DFT results

Compound	Space group	System	Method	Remark	Result
interstitial Ba atom in organosilicate glass (SiCOH) with CH3:Si = 1:1	-	total charge +1, EF halfway between the band edges, sample mean over cells with the metal at each cell's lowest-energy site	HSE06 on r²SCAN geometries	not checked against measurements; the glass is a bond-switching model	solution energy with a gas-phase Ba atom as reference -1.87 eV
Ta2N	P-31m	O trapped at a vacancy of N, the lowest of the inequivalent N sites, O next to 6 Ta, including the vacancy's formation, O taken from H2O with release of H2, removed N referred to the pure element	r²SCAN+rVV10 on rescaled r²SCAN geometries	not checked against measurements	solution energy without ZPE correction 2.20 eV; zero-point-corrected dissolution energy (zero-point term from r²SCAN) 1.97 eV
ordinary-density a-SiO₂ constructed with a bond-switching algorithm	-	one CO2 molecule, most favorable site in one cell, center to nearest glass atom 3.04 Å before insertion, shortest contact after insertion 3.04 Å for C–O	rev-vdW-DF2 on r²SCAN+rVV10 geometries	not checked against measurements; the glass is a bond-switching model	incorporation energy relative to the isolated gas species (negative if bound) -0.48 eV
an extra La atom in hydrogenated amorphous carbon (a-C:H) with 36% H	-	charge +1, Fermi level at mid-gap, mean over cells' lowest sites	r²SCAN+rVV10 on r²SCAN geometries	not checked against measurements; the glass is a bond-switching model; the glass settled further in some cells	E_sol (ref. bulk La) 0.31 eV; solution energy with a gas-phase La atom as reference -3.91 eV
interstitial Rh atom in amorphous hydrogenated silicon nitride, a-SiN:H, containing 20 at.% H	-	total charge +1, EF halfway between the band edges, sample mean over cells with the metal at each cell's lowest-energy site	r2SCAN	not checked against measurements; the glass is a bond-switching model; the glass settled further in some cells	E_sol (ref. bulk Rh) 1.88 eV; solution energy with a gas-phase Rh atom as reference -3.53 eV
hydrogen-free silicon oxycarbide glass with 9 atomic percent carbon (simulated as Si₄₂C₁₀O₆₄)	-	one H2O molecule, most favorable site in one cell, center to nearest glass atom 2.31 Å before insertion, shortest contact after insertion 1.82 Å for H–O	r²SCAN+rVV10	not checked against measurements; the glass is a bond-switching model; for the intact gas, which may also react with the glass	incorporation energy relative to the isolated gas species (negative if bound) -0.82 eV; change in zero-point energy on dissolution 0.14 eV
nickel monoaluminide	#221	Ga-on-Ni substitution, chemical potentials bounded by the elemental phases or spontaneous vacancy formation, competing compounds not considered	RPBE on r²SCAN geometries	not checked against measurements	defect formation energy of dissolved Ga, Ni-rich chemical potentials, bulk Ga reference 1.77 eV; defect formation energy of dissolved Ga, Al-rich chemical potentials, bulk Ga reference 0.73 eV
P-doped silica glass (PSG, atomic P/Si = 1/8, Si₃₂P₄O₇₄ supercell)	-	one NH3 molecule, most favorable site in one cell, center to nearest glass atom 2.25 Å before insertion, shortest contact after insertion 1.98 Å for N–Si	rev-vdW-DF2 on r²SCAN+rVV10 geometries	not checked against measurements; the glass is a bond-switching model	incorporation energy relative to the isolated gas species (negative if bound) -0.82 eV
WN	Pm-3m	Cu on N's site, rich limits set by the pure elements or spontaneous vacancies, ignoring other compounds	RPBE on r²SCAN geometries	not checked against measurements	defect formation energy of dissolved Cu, W-rich chemical potentials, bulk Cu reference 2.46 eV; defect formation energy of dissolved Cu, N-rich chemical potentials, bulk Cu reference 2.93 eV
borophosphosilicate glass (Si₂₈B₆P₄O₇₅, B:P:Si = 3:2:14)	-	one NH3 molecule, most favorable site in one cell, center to nearest glass atom 2.27 Å before insertion, shortest contact after insertion 1.67 Å for N–B	r²SCAN on r²SCAN+rVV10 geometries	not checked against measurements; the glass is a bond-switching model	incorporation energy relative to the isolated gas species (negative if bound) -0.74 eV
molybdenum monocarbide	#187	bound H–vacancy pair, with the vacancy on the C site,, H coordination: 6 Mo + 8 C, incl. E_f of the C vacancy, μ_H from H₂(g), μ_C from elemental C	r2SCAN	not checked against measurements	solution energy without ZPE correction 2.03 eV; ZPE-corrected solution energy 2.03 eV
vitreous Ta₂O₅	-	one He atom, most favorable site in one cell, center to nearest glass atom 3.16 Å before insertion, shortest contact after insertion 3.16 Å for He–O	r²SCAN+rVV10	not checked against measurements; a learned potential made the glass	incorporation energy relative to the isolated gas species (negative if bound) -0.06 eV; change in zero-point energy on dissolution 0.01 eV